1. Cr3Si-type Nb3Al: PBE modulus of elasticity in shear 31 GPa, Young's modulus E 88 GPa
2. SiPNCl6 (#2): r2SCAN+D4 ΔEf -1.1 eV per atom
3. V3AuC (#221): r2SCAN modulus of elasticity in shear 128.2 GPa, Young's modulus E 315 GPa
4. NiMnCr2O6 (#146): PBE ΔEf -1.6 eV per atom